DFT results

Calculations on the (10-10) surface of Y2Zn6Ge3 (P-62m) (6.5 Å film) with GGA-PBEsol yield a vacuum work function of 3.72 eV. With DFT-LDA, we obtain for the (010) surface of Ti3Ge (Cmcm) (9.1 Å film) a vacuum work function of 4.60 eV. With HISS, we obtain for rhombohedral Co2Ga4IrNi(11-20) surface (#166) (t_film = 4.1 Å) a vacuum work function of 4.97 eV. Calculations on monoclinic NiPd2Te4(010) surface (#12) (t_film = 10.2 Å) with GGA-PBEsol yield a vacuum work function of 4.68 eV. With r²SCAN, we obtain for orthorhombic Co2Cr(001) surface (#63) (t_film = 5.9 Å) (remark: doubtful) a vacuum work function of 5.01 eV. Calculations on tetragonal PtRh4Ti5(110) surface (#123) (t_film = 6.1 Å) with DFT-LDA yield a vacuum work function of 4.15 eV. With GGA-PBEsol, we obtain for monoclinic TaW5(100) surface (#12) (t_film = 9.5 Å) a vacuum work function of 4.30 eV. Calculations on monoclinic ordered Hf0.5Ti0.5Ni(010) surface (#11) (t_film = 9.9 Å) with HSE yield a vacuum work function of 4.05 eV. With GGA-PBEsol, we obtain for tetragonal AgHfZr(110) surface (#123) (t_film = 6.8 Å) a vacuum work function of 3.82 eV. With GGA-PBEsol, we obtain for tetragonal Ba2O4Sc(001) surface (#139) (t_film = 19.8 Å) a vacuum work function of 4.29 eV. Calculations on tetragonal AuCuIn(001) surface (#139) (t_film = 13.6 Å) with r2SCAN+SOC yield a vacuum work function of 4.32 eV. With r²SCAN, we obtain for the (010) facet of monoclinic barium silicide (BaSi2) (#12) (t_film = 10.4 Å) a vacuum work function of 3.37 eV. With HISS, we obtain for monoclinic Ba3LaS4(010) surface (#13) (t_film = 8.7 Å) a vacuum work function of 1.50 eV. With TM, we obtain for tetragonal GaMn2Mo(110) surface (#123) (t_film = 4.2 Å) (remark: doubtful) a vacuum work function of 4.70 eV. With r2SCAN+SOC, we obtain for orthorhombic AgSr2(100) surface (#62) (t_film = 8.8 Å) a vacuum work function of 2.65 eV. Calculations on the (001) surface of WPd12 (Im-3) (7.3 Å film) with HSE yield a vacuum work function of 4.94 eV. Calculations on the (110) surface of MgAu2Bi (P4/mmm) (7.3 Å film) with r²SCAN yield a vacuum work function of 4.17 eV. Calculations on hexagonal Au2GaMg3Y3(10-10) surface (#189) (t_film = 6.6 Å) with GGA-PBEsol yield a vacuum work function of 3.24 eV. Calculations on tetragonal Cr2Si2Yb(100) surface (#139) (t_film = 7.4 Å) with GGA-PBEsol (remark: doubtful) yield a vacuum work function of 4.21 eV. With r²SCAN, we obtain for hexagonal MgPtSc(10-10) surface (#189) (t_film = 6.1 Å) a vacuum work function of 3.55 eV. With r²SCAN, we obtain for tetragonal NbRh(101) surface (#123) (t_film = 4.6 Å) (remark: doubtful: the cells may differ in a second way, such as a distortion that only some of them made, so their differences needn't come from the stated change) a vacuum work function of 4.57 eV. Calculations on a (001) film of Fe2Pd8Au (about 12 Å thick (on the ordered crystal's own axes), with Cu for the outermost Pd) with r²SCAN yield a vacuum work function of 4.48 eV. Calculations on the (010) surface of Y2Ni2Ga (Immm) (7.9 Å film) with r2SCAN+rVV10 yield a vacuum work function of 3.87 eV. With HISS, we obtain for tetragonal Al3Ru4W(100) surface (#139) (t_film = 10.6 Å) a vacuum work function of 4.80 eV.